Q: What does PBE0-D3(BJ) on r2SCAN+rVV10 geometries give for one triplet O2 molecule in amorphous MgAl2O4 (remark: not checked against measurements; a learned potential made the glass; the search can miss sites where the gas takes an electron or reacts; for the intact gas, which may also react with the glass; in some cells the gas is partly an ion, which semilocal DFT favours, or some of the gas's spin passes to the glass, or one of the path's saddles is unconfirmed, so the barrier may be too low, or a lower path may be missing, or what the saddle joins is unconfirmed, or another electronic state may be lower, or the top is approximate, as no saddle converged, or the gas reacts beyond the saddle, or the barrier is only a lower bound for its path)?
A: The activation energy for permeation, from the gas phase to the top of the easiest path through the glass (median of 5 cells) is 3.63 eV and the migration barrier from the lowest-energy site to the highest saddle point on the most favorable path through the glass, median across 5 simulation cells is 2.79 eV.

Q: What does RPBE//r2SCAN+rVV10 give for a neutral Bi atom on Si's site in clean silicon (001) 2×1 surface under an equibiaxial in-plane strain of +3.0% (2.51 nm² cell) (remark: r2SCAN+rVV10 missed its lab check; a bare dimer is flat rather than buckled in some state; on this stretched face a flat dimer may be lower; the reference has a trapped carrier, so it depends on that one's depth)?
A: The energy change on moving the atom from the ninth to the second layer is -0.66 eV, the E(layer 3, between dimer rows) − E(layer 9) is -0.52 eV, the E_seg, 9th → 4th layer, between dimer rows (negative if favorable) is -0.45 eV and the energy change on moving the atom from the ninth to the sixth layer is -0.13 eV.

Q: What does RPBE give for Pd diffusion along the coincidence interface of Cu(111) with N-terminated TiN(111) (matched at 4:3 surface cells, rotated by 30°, TiN strained by -2.4% and -2.4%) (remark: the same calculation in r2SCAN missed its lab check; an idealized interface)?
A: The energy of Pd in the substitutional position above its ground-state configuration there is 0.00 eV and the substitutional palladium–copper vacancy pair energy relative to the most stable palladium state there is 0.15 eV.

Q: What does r2SCAN-D4//ωB97X-D3(BJ) give for the gas-phase EI fragmentation Co(OAc)3 + e⁻ → [OAc]⁺ (rearrangement ion) + Co(OAc)2 + 2e⁻ (remark: not checked against measurements)?
A: The minimum energy thermochemically required for the reaction at 0 K is 10.68 eV.

Q: What does harmonic transition-state theory on optB88-vdW//rev-vdW-DF2 give for the reaction (CH3)2NNH2* → CH3N(CH2)NH2* + H* on Mo(110) precovered with 2.7 CH2CHCH2 per nm² (1.12 nm² cell) (remark: the same calculation in rev-vdW-DF2 missed its lab check on clean surfaces' barriers; any barrier to entering the layer is left out; may be too fast, as any rise to the separated fragments isn't counted)?
A: The log10 of the reactive sticking coefficient at 300 °C, neglecting site blocking by the layer is -0.2.

Q: What does rev-vdW-DF2//r2SCAN+rVV10 give for the etch step (*NH)SiF2(CH3) + HF(g) → *NH2 + SiF3(CH3)(g) (HF breaking the last Si-N back bond) on hydroxylated (101) face of α-cristobalite (SiO2) bearing 4.9 Q³ silanols per nm² (1.63 nm² cell) (remark: not checked against measurements)?
A: The pre-reaction adsorption energy (negative = favorable) is -0.46 eV, the relative energy of the separated products (separated reactants = 0) is -0.50 eV, the reaction energy from separated reactants to separated products at the most favorable site found is -0.64 eV, the E(adsorbed products) − E(separated reactants) is -0.94 eV and the energy required to desorb the volatile reaction product is 0.43 eV.

Q: What does rev-vdW-DF2 give for an ordered monolayer of the thiol C4H10S (R-SH → RS* + H*, R = butyl, H* on a surface anion) on uncoated beta-Ga2O3(010) (2.91 molecules per nm², 2 per cell) (remark: not checked against measurements; the uncoated surface has a lower, rebuilt form)?
A: The reaction energy per molecule relative to the uncoated surface and gas-phase molecules (negative = favorable) is -2.56 eV and the ΔE_rxn per unit area (vs uncoated surface + gas, negative if exothermic) is -7.4 eV/nm².

Q: What does r2SCAN+rVV10 give for a free-standing HfO2 slab (parent phase: antipolar orthorhombic Pbca, orientation: (001), cation layers: 6) (indexed on a 10.0 × 5.2 × 5.0 Å cell, bare, doped with 1 La for Hf and 1 interstitial H per 52 Å² cell, dopants in the second cation layer) (remark: not checked against measurements; includes a move of the H to the surface)?
A: The mean CN_eff(La) is 6.2, the average nearest-neighbor bond length of La is 2.430 Å, the ⟨q_Bader⟩ of La is 2.15 e, the min. La–H dist. is 3.39 Å and the average change in bond vectors far from the dopants is 0.01 Å.

Task: estimate the LDA result for antipolar Pbca-Hf0.5Zr0.5O2 with 3.12% of the host cations replaced by beryllium and 1.56% of the oxygen sites left vacant to compensate (clamped to the polar phase's (001) plane at +2% biaxial strain, in its own lowest orientation, one quasi-random Zr16Hf15BeO63 cell) (remark: not checked against measurements).
Answer: smallest pseudocubic lattice constant 4.888 Å, intermediate axis length of the pseudocubic unit cell 5.095 Å and length of the longest pseudocubic cell edge 5.294 Å

Task: estimate the ωB97M-V//r2SCAN+rVV10 result for clean In0.5Ga0.5As(110) with adsorbed CO2 (coverage 0.69 per nm², intact) (remark: the same calculation in r2SCAN+rVV10 missed its lab check; the alloy is an ordered stand-in).
Answer: adsorption energy, defined as E(adsorbate/surface) − E(surface) − E(free adsorbate) -0.39 eV

Q: What does HSE06 on r2SCAN geometries give for a Ga atom (bonded to 4 O; 3.48 Å from the defect) at an O vacancy holding one H (charge +1; as H on metal; the missing O was bonded to 1 In and 2 Ga; nearest metals Ga at 1.8 Å, Ga at 2.2 Å, In at 3.3 Å, In at 3.4 Å and Ga at 3.5 Å) in a-In–Ga–Zn–O with cation ratio In:Ga:Zn = 1:2:1 (remark: such values missed their lab check; a learned potential made the glass)?
A: The ⁷¹Ga QCC (C_Q) is -13.8 MHz.

Task: estimate the r2SCAN molecular dynamics result for the recoil ejection of SiBr3 from the surface of bare p(2×2) buckled-dimer (100) surface of silicon modified by adding 13.5 bromine atoms per square nanometer (kick along the outward normal to the group SiBr3 as a whole, which has 1 Si-Si bond to the surface and whose Si lies 2.04 Å below the highest atom, 1.18 nm² cell at 0 K, one trajectory after a recoil of 2.562 eV, the departing fragment being the kicked atoms with any ligands that hung on them, less any that have broken away).
Answer: normal kinetic energy of the departing fragment at 739.12 fs 0.13 eV

Q: What does DD-RSH-CAM give for Be substituting for Zn (Be_Zn) in MgZnSe2 in P-4m2 (an ordered alloy) (remark: a charge may not be stable)?
A: The (0/+2) thermodynamic transition level above the valence band edge is 0.23 eV and the (0/+2) thermodynamic transition level below the conduction band edge is 3.52 eV.

Task: estimate the HSE06 on r2SCAN geometries result for an O atom (bonded to 2 In and 2 Ga; 3.86 Å from the defect) at interstitial H (charge -1; as H on metal; nearest metals In at 1.8 Å, Ga at 2.2 Å, Ga at 2.5 Å, Ga at 2.7 Å and In at 2.8 Å) in a-In–Ga–Zn–O with cation ratio In:Ga:Zn = 1:4:1 (remark: such values missed their lab check; a learned potential made the glass; usually not the lowest form at this charge; includes a lasting rearrangement of the glass).
Answer: C_Q (e²qQ/h) of ¹⁷O 4.49 MHz

Task: estimate the optB88-vdW//rev-vdW-DF2 result for the reaction Ru(cymene)(tmm)* → Ru(CH2C(CH)CH2)(cymene)* + H* on Ru(0001) precovered with 5.0 O per nm² (1.59 nm² cell, cymene: p-cymene, tmm: trimethylenemethane) (remark: the same calculation in rev-vdW-DF2 missed its lab check on clean surfaces' barriers; the barrier may be too low, as DFT didn't follow the whole path; any barrier to entering the layer is left out).
Answer: transition-state energy relative to the gas-phase reactant -0.98 eV

Q: What does RPBE give for Al-site Mg at the [001] symmetric tilt Σ5 (310) boundary in the L1₂ intermetallic Al3Sc (one solute atom per 1.06 nm²) (remark: not checked against measurements)?
A: The free-surface minus interface segregation energy per solute atom (Rice-Wang, negative = embrittling), with the solute at its as-cleaved surface site is 0.04 eV.

Q: What does RPBE on r2SCAN geometries give for Nb diffusion via vacancies in trimolybdenum silicide in Pm-3n (on Mo's site, paired with a vacancy of Mo) (remark: the same calculation in r2SCAN missed its lab check)?
A: The activation energy of diffusion at a fixed vacancy concentration is 3.00 eV.

Task: estimate the harmonic transition-state theory on RPBE//rev-vdW-DF2 result for HCOOH* → HCOO* + H* on Ir(111) precovered with 7.8 CO/nm² (1.03 nm² cell) (remark: the layer rearranges into a higher form than its reference, and a lower one may exist; any barrier to entering the layer is left out).
Answer: log10 of the reactive sticking coefficient at 300 °C, neglecting site blocking by the layer -13.8

Task: estimate the HSE06 ΔSCF on r2SCAN geometries result for a Ga atom (neighbours O at 1.81, 1.83 and 1.83 Å; H at 1.62 Å; nearest metal Ga at 2.93 Å; 1.62 Å from the defect) at an O vacancy holding one H (charge +1; as H on metal; the missing O was bonded to 3 Ga; nearest metals Ga at 1.6 Å, Ga at 1.9 Å, Ga at 2.3 Å, Ga at 3.2 Å and Ga at 3.6 Å) in a-Ga-Zn-O (cation ratio Ga:Zn = 5:1) (remark: not checked against measurements; a learned potential made the glass; includes a lasting rearrangement of the glass; without the cell's charged background, about 0.2 eV higher per unit of positive charge).
Answer: Ga 2p core-level shift (CLS) from the mean Ga binding energy in the pristine film 0.08 eV

Task: estimate the LAK on r2SCAN geometries result for an In atom (bonded to 4 O; 3.68 Å from the defect) at an O vacancy (charge +2; the missing O was bonded to 3 In and 1 Zn; nearest metals Zn at 1.8 Å, In at 2.5 Å, In at 2.7 Å, In at 2.7 Å and Zn at 3.0 Å) in a-In-Zn-O (cation ratio In:Zn = 1:1) (remark: such values missed their lab check, which had only other elements; a learned potential made the glass; includes a lasting rearrangement of the glass).
Answer: ¹¹⁵In quadrupolar coupling constant C_Q 300 MHz

Q: What does ωB97X-D3(BJ) give for the gas-phase protolysis Ga(C2H5)2(CH3O) + CH3OH → Ga(C2H5)(CH3O)2 + C2H6?
A: The internuclear separation of the reacting Ga–C bond in the first reactant is 1.97 Å, the Mayer bond order (MBO) of the reactive Ga–C bond in the first reactant is 1.03, the Hirshfeld charge of Ga in the first reactant is 0.55 e, the length of the reacting H–O bond in the second reactant is 0.96 Å and the H-O Mayer BO (reacting bond, reactant 2) is 0.98.

Q: What does HSE06-D3(BJ)//r2SCAN+rVV10 give for the etch step *Zn + *OH + HF(g) → *Zn-F + H2O(g) (HF turning OH into H2O, with its F going to Zn) on amorphous InGaZnO4 surface with an OH density of 6.9 nm⁻² (1.16 nm² cell) (remark: not checked against measurements; one patch of a glass that a learned potential made; the saddle covers only part of the step; the surface is metastable, as it has a lower form)?
A: The activation energy from the adsorbed state is 0.07 eV, the saddle-point energy relative to the separated reactants is -0.87 eV and the barrier for the reverse step, starting from the adsorbed products is 0.33 eV.

Task: estimate the HSE06 result for three-coordinated Si defect (2 × Si, 1 × O neighbors) near the interface of Si(001) with Al2O3 (0.6 Å into the Si from interface 2, the lower (001) face of Si against Al2O3, total charge 0, reaction: Si• + NH3 → Si-NH2 + H) (remark: one path at one site in one model; the bonds that change differ from those named; the released atom ends up bonded, not free; not checked against measurements).
Answer: transition-state energy, E_TS, with the bare neutral dangling bond and NH3 in the gas phase as the energy zero 0.88 eV and final-state energy relative to the isolated neutral dangling bond and gas-phase NH3 -0.15 eV

Q: What does r2SCAN ΔSCF on HSE06 geometries give for a Hf atom (bonded to 6 O at 1.95 to 2.40 Å and 1 F at 2.43 Å; bonded to the added F; 2.2 Å into the amorphous HfO2 from the interface) at a Ge dangling bond (backed by three Ge) with added F (charge 0; at the interface) in a stack of HfO2-on-germanium system with (001) substrate orientation (remark: atoms' shifts narrowly missed their lab check; one small model of the interface; the frozen core made Hf's shifts 21% too large in test molecules)?
A: The XPS binding-energy shift of Hf 4f from the same atom's defect-free value is 0.16 eV.

Task: estimate the HSE06 result for a Sc–C defect pair (Sc_Hf–C_O) in monoclinic hafnia (charge 0, spin 1/2, on the O site with 3 Hf at a mean 2.08 Å, about C1 symmetry, nucleus: Hf with 7 O at 2.03 to 2.23 Å, 3.13 Å from the atom with the most spin) (remark: the isotropic part lacks core polarization).
Answer: isotropic hyperfine coupling constant of ¹⁷⁷Hf 25.0 MHz and dipolar ¹⁷⁷Hf hyperfine coupling constant T (A∥ = a_iso + 2T) 1.62 MHz

Q: What does rev-vdW-DF2 give for Co/Si-terminated CoSi2(110) with adsorbed CH3CH(CH3)NCC (remark: this method missed its lab check)?
A: The reaction energy to form it from the gases CH4, NH3 and H2 is 5.17 eV.

Q: What does PBEsol on r2SCAN+rVV10 geometries give for a wurtzite-phase AlN(0001) layer between two platinum (111) contacts held at the same potential (8 cation planes thick, fcc Pt strained to fit the film, abrupt single-domain model, with 1/3 N added for each outermost cation at its top interface, polarized toward the top interface) (remark: not checked against measurements; an electrode reconstructed)?
A: The out-of-plane electric field E_z inside the film (negative if antiparallel to P) is -2.4 MV/cm.

Task: estimate the r2SCAN result for a F–P defect pair (F_i–P_Ge) in zinc-blende SiGe (an ordered alloy, charge 0, C3v symmetry, local vibrational mode: the 5th highest of 5, 2-fold degenerate, in a phonon gap).
Answer: fractional contribution of the defect's phosphorus atom to the kinetic energy of the mode 0.20, modal KE fraction (nearby Ge, maximum of 4 values) 0.05, mode kinetic energy fraction on the 2nd-largest contributor of 4 nearby Ge atoms 0.05, squared amplitude of the normalized mass-weighted eigenvector on a nearby Ge atom (3rd largest value among 4 such atoms) 0.05, fractional contribution of a nearby germanium atom to the kinetic energy of the mode (4th highest of 4 such contributions) 0.05 and mode KE fraction on one Si at 2.34 Å from defect P (max. of 3 values) 0.04

Task: estimate the HSE06 on r2SCAN+rVV10 geometries result for the polar Pca2₁ phase of Hf0.5Zr0.5O2 with 3.12 cat.% Zn and 3.12 cat.% W (stress-free, one quasi-random Hf15Zr15ZnWO64 cell) (remark: not checked against measurements).
Answer: calculated band gap (counting any defect levels) 3.9 eV

Q: What does HISS give for a Mg–Ge defect pair (Mg_Si–Ge_Si) in 4H-silicon carbide (on the hexagonal site of Si and the quasi-cubic site of Si, net spin 1 μB at charge -1 and 0 μB at charge -2) (remark: the pair isn't bound at some charges; this method missed its lab check)?
A: The (-2/-1) thermodynamic transition level above the valence band edge is 1.48 eV and the (-2/-1) thermodynamic transition level below the conduction band edge is 2.20 eV.

Q: What does rev-vdW-DF2 give for an ordered monolayer of the amine C4H11N (R-NH2 → RNH2*, R = butyl) on bare RuO2(110) (5.1 molecules per nm², 2 per cell) (remark: not checked against measurements; r2SCAN+rVV10's magnetism here may be an artefact)?
A: The work function of the bare surface is 5.68 eV.

Task: estimate the r2SCAN molecular dynamics result for one impact of a neutral 35 eV Ar atom on rearranged form of bare β-Si3N4(0001) (incident along the normal, aimed at a point 0.1 Å from the highest atom, which is N, on a line that passes 0.10 Å from N at the top and 1.47 Å from Si 0.6 Å below the top, slab at 0 K, depths below the host's highest atom, negative above it) (remark: the slab is thin for this impact; one trajectory, not a mean).
Answer: projectile depth in the 1 fs snapshot -3.37 Å, projectile depth in the 6 fs snapshot -2.72 Å, projectile depth in the 11 fs snapshot -2.08 Å, projectile depth in the 16.1 fs snapshot -1.47 Å, projectile depth in the 17.2 fs snapshot -1.35 Å and projectile depth in the 23.2 fs snapshot -0.80 Å